crystal  space group  system  theory  remark  result
diamond cubic Si  Fd-3m  Al on Si's site next to Al on Si's site, net spin 1 μB at charge -1 and 0 μB at charge -2  HSE06  the pair isn't bound at some charges  mass-weighted displacement ΔQ between charge states -1 and -2 1.32 amu^½ Å; maximum atomic displacement between charge states -1 and -2 0.09 Å
bixbyite Y2O3  -  F–Zr complex (FO–ZrY), charge -1, spin 1/2, on the Y site with 6 O at a mean 2.28 Å, about C1 symmetry, nucleus: Zr with 5 O at 2.07 to 2.44 Å, part of the defect, 3.94 Å from the atom with the most spin  r²SCAN on HSE06 geometries  hardly checked against measurements for such a metal; the isotropic part lacks core polarization; in a test radical the isotropic part was over 25% off the all-electron value  b(⁹¹Zr) (axial hf coupling, A∥ = a + 2b) -0.19 MHz
fully H-terminated diamond (111), i.e. one H atop each top-layer C  -  ordered monolayer of the alkene C10H20 (C-H* + R-CH=CH2 → C-CH2CH2R*, R = octyl)  optB88-vdW on rev-vdW-DF2 geometries  this kind of calculation missed its lab check  energetically most favorable coverage on a per-molecule basis (out of 3.65, 4.56 and 5.21) 4.56 molecules/nm²
TS2 for cleavage of the Ge–O bond of the GeO2 model cluster Ge(OGeH3)2(OH)-OGeH3 by HCl in water  -  3 further explicit waters, etchant at 1 mol/L, its parts already together, associative path; at this point: Ge-O breaks  B3LYP-D4/C-PCM  -  Ge–O(leaving group) distance 2.560 Å; abs(ν_imag) 82 cm⁻¹